Calculated properties

With HSE03, we obtain for a (110) slab of monoclinic Cl2 Hg1 O2 Pb2 in C2/m (film thickness 7.3 Å) an E_vac − E_CBM of 3.48 eV.

With BLYP, we obtain for the (100) surface of MgCdSSe in Pmn21 (10.4 Å film) (remark: doubtful: it includes the strain energy of another functional's geometry) a surface energy γ of 0.27 J/m^2.

With PET-OMat-S (machine-learned potential), we obtain for a (10-10) slab of hexagonal Pd1 Si1 Zr1 in P-62m (film thickness 5.7 Å) a surface energy γ of 2.06 J/m^2.

With HSE06, we obtain for a sheet of Si2Te3 in P-31m (3 layers) a DOS near EF (about ±0.2 eV) of 0.297 states/eV per atom.

Calculations on hexagonal Mo1 Ni3 in P63/mmc with PBEsol yield a theoretical energy gap of 0.00 eV.

Calculations on a (11-20) slab of trigonal Au1 In1 Pd2 Sn2 in P-3m1 (film thickness 6.8 Å) with HSE06 yield an E_vac − EF of 4.43 eV.

With HSE06, we obtain for a (110) slab of tetragonal Hf1 N5 Y4 in I4/m (film thickness 21.3 Å) a DOS near EF (about ±0.2 eV) of 0.187 states/eV per atom.

Calculations on RhPt4 in R-3m with PBEsol (remark: without LO-TO splitting) yield a highest phonon wavenumber at q = 0 (without LO–TO splitting) of 221 cm-1.